Calculated properties

clean amorphous Al2O3 surface, reaction AlCl3(TMEDA)* + 3 H* (on O) → Al vacancy holding 3 H + AlCl3(TMEDA)(g) (TMEDA = tetramethylethylenediamine) at a top Al atom (originally bonded to 3 O), 1.11 nm² slab cell
functional: RPBE//r2SCAN+rVV10
remark: not checked against measurements; a state may be metastable; crowded by its periodic images; one patch of a glass that a learned potential made
desorption energy of the etch product: 0.07 eV

α-AlF3(01-12) at its sixfold site, reaction Al(CH3)3* → Al vacancy + Al(CH3)3(g) at a top Al atom (originally bonded to 6 F), 1.92 nm² cell
functional: rev-vdW-DF2//r2SCAN+rVV10
remark: not checked against measurements
desorption energy of the etch product: 2.97 eV

LaCl3 (10-10) surface, reaction La(NH2)3* → La vacancy + La(NH2)3(g) at a top La atom (originally bonded to 8 Cl), 1.96 nm² slab cell
functional: HSE06-D3(BJ)//r2SCAN+rVV10
remark: not checked against measurements; a state may be metastable
desorption energy of the etch product: 5.22 eV

HfOF2 in the amorphous phase, reaction Hf(py)* + 4 F* → Hf vacancy + HfF4(py)(g) (py = pyridine) at a top Hf atom (originally bonded to 6 F), 1.39 nm² slab cell
functional: rev-vdW-DF2//r2SCAN+rVV10
remark: not checked against measurements; a state may be metastable; one site of one small amorphous model
desorption energy of the etch product: 2.41 eV

Ni(111) slab with an adatom, reaction NiCl2(N2H4)* → NiCl2(N2H4)(g) at the added Ni atom (originally bonded to 3 Ni), 1.30 nm² slab cell
functional: r2SCAN+rVV10
remark: not checked against measurements; a state may be metastable
desorption energy of the etch product: 3.21 eV

pristine CaO(100) surface, reaction Ca(HCOO)2* + 2 H* (on O) → Ca vacancy holding 2 H + Ca(HCOO)2(g) at a top Ca atom (originally bonded to 5 O), 1.37 nm² slab cell
functional: HSE06-D3(BJ)//r2SCAN+rVV10
remark: not checked against measurements; a state may be metastable
desorption energy of the etch product: 4.41 eV

fluorine-terminated m-ZrO2(-111) with a F surface density of 18.0 nm⁻², reaction Zr(CF3COO)3* + F* → Zr vacancy + ZrF(CF3COO)3(g) at a top Zr atom (originally bonded to 6 F; already out on the surface, 6.4 Å from its lattice site), reconstructed surface, 1.33 nm² cell
functional: RPBE//r2SCAN+rVV10
remark: not checked against measurements; includes a rearrangement of the surface; the surface has many rebuilt forms, and lower ones may exist; the surface is metastable, as it has a lower form
desorption energy of the etch product: 0.47 eV

In2O3(111) (bixbyite, Ia-3, fluorinated surface, 3.4 F/nm²), reaction In(N2H4)2* + 3 F* → In vacancy + InF3(N2H4)2(g) at a top In atom (originally bonded to 3 O and 3 F), 1.78 nm² slab cell
functional: HSE06-D3(BJ)//r2SCAN+rVV10
remark: not checked against measurements; a state may be metastable
desorption energy of the etch product: 4.02 eV

GaF3(01-12) at its sixfold site, reaction GaBr3* → Ga vacancy + GaBr3(g) at a top Ga atom (originally bonded to 6 F), 2.01 nm² cell
functional: r2SCAN+rVV10
remark: not checked against measurements; a state may be metastable
desorption energy of the etch product: 2.72 eV

HfF4(100), reaction Hf(en)* + 4 F* → Hf vacancy + HfF4(en)(g) (en = ethylenediamine) at a top Hf atom (originally bonded to 6 F), 1.52 nm² cell
functional: HSE06-D3(BJ)//r2SCAN+rVV10
remark: not checked against measurements
desorption energy of the etch product: 4.15 eV

SrF2 (111) surface, reaction Sr(CH3COO)2* → Sr vacancy + Sr(CH3COO)2(g) at a top Sr atom (originally bonded to 7 F), 1.29 nm² slab cell
functional: HSE06-D3(BJ)//r2SCAN+rVV10
remark: not checked against measurements
desorption energy of the etch product: 5.76 eV

β-ZrF4(100) carrying one extra ZrF4 formula unit, reaction ZrBr4* → ZrBr4(g) at the added Zr atom (originally bonded to 6 F), 1.54 nm² slab cell
functional: rev-vdW-DF2//r2SCAN+rVV10
remark: not checked against measurements; a state may be metastable
desorption energy of the etch product: 0.96 eV

CoCl2(10-14) slab with one more CoCl2 unit, reaction Co(en)* + 2 Cl* → CoCl2(en)(g) (en = ethylenediamine) at the added Co atom (originally bonded to 4 Cl), 1.49 nm² slab cell
functional: HSE06-D3(BJ)//r2SCAN+rVV10
remark: not checked against measurements
desorption energy of the etch product: 1.69 eV

SnF4 (001) surface, reaction Sn(SCH3)4* → Sn vacancy + Sn(SCH3)4(g) at a top Sn atom (originally bonded to 6 F), 1.65 nm² slab cell
functional: RPBE//r2SCAN+rVV10
remark: not checked against measurements; a state may be metastable
desorption energy of the etch product: 0.91 eV

ScF3(100) surface at a six-coordinate site, reaction Sc(py)* + 3 F* → Sc vacancy + ScF3(py)(g) (py = pyridine) at a top Sc atom (originally bonded to 6 F), 1.62 nm² slab cell
functional: r2SCAN+rVV10
remark: not checked against measurements; a state may be metastable; includes a rearrangement of the surface; the vacancy's form may be peculiar to r2SCAN+rVV10
desorption energy of the etch product: 4.42 eV